Mo₆ZnTe₆ in C2, monoclinic; r2SCAN+rVV10; ΔEf: -0.27 eV per atom
C₈H₁₈BBr₂NO₂ in P1̄, triclinic; r2SCAN+rVV10; ΔEf: -0.34 eV per atom
Ir₂Mg₂Ge in C2/c, monoclinic; r²SCAN; ΔEf: -0.47 eV per atom
LiMn2SnO6 in P1; r2SCAN+U; ΔEf: -1.94 eV per atom
CaY3Al2 in Pmma; r²SCAN; ΔEf: -0.30 eV per atom
TcNa₂Cl₂F₄ in C2/m, monoclinic; r²SCAN; ΔEf: -2.33 eV per atom
Zn₂Pt₂Sr in P4/nmm, tetragonal; r²SCAN; ΔEf: -0.76 eV per atom
Ni₂Si in Cmcm, orthorhombic; r²SCAN; ΔEf: -0.44 eV per atom [measured: Ni2Si (anti-PbCl2 type, low-temperature form, Pnma): formation enthalpy -132 kJ/mol (298 K)]